DFT results

## epsilon-FeSi, -1% uniaxial strain along [001]
SevenNet-0 (machine-learned potential) results
E$_{strain}$: 0.479 meV/atom
uniaxial stress (tension positive): -1.418 GPa

## orthorhombic CdHgSSe in Pmm2, #25, +3.6% biaxial strain in the (001) plane, other dimensions held
Stillinger-Weber (force field) results
E$_{strain}$: 26.39 meV/atom
avg. in-plane stress (+ = tension): 4.170 GPa

## monoclinic Sn$_3$Si$_2$ in Cm, #8, -1% biaxial strain in the (001) plane
GFN1-xTB (tight binding) results
E$_{strain}$: 1.461 meV/atom
avg. in-plane stress (+ = tension): -0.833 GPa

## hexagonal Pt$_2$Si$_3$ in P6$_3$/mmc, #194, +2% uniaxial strain along [1-100]
PET-OMat-S (machine-learned potential) results
E$_{strain}$: 1.867 meV/atom
uniaxial stress (tension positive): 1.856 GPa

## tetragonal Sn$_2$GeSi in P$\bar{4}$m2, #115, +1% biaxial strain in the (001) plane
r2SCAN+rVV10 results
E$_{strain}$: 1.770 meV/atom
avg. in-plane stress (+ = tension): 1.014 GPa

## wurtzite InSb in P63mc, -1% biaxial strain in the (11-20) plane
MACE-MPA-0 (machine-learned potential) results
E$_{strain}$: 1.504 meV/atom
avg. in-plane stress (+ = tension): -0.663 GPa

## monoclinic NaMnO$_2$ in P2/c, #13, -2.4% biaxial strain in the (010) plane
SevenNet-l3i5+D3(BJ) (machine-learned potential) results
E$_{strain}$: 9.151 meV/atom
avg. in-plane stress (+ = tension): -5.656 GPa

## hexagonal Y$_3$TiO$_6$ in P$\bar{6}$2m, #189, +0.75% biaxial strain in the (0001) plane
MACE-MPA-0 (machine-learned potential) results
E$_{strain}$: 0.747 meV/atom
avg. in-plane stress (+ = tension): 0.906 GPa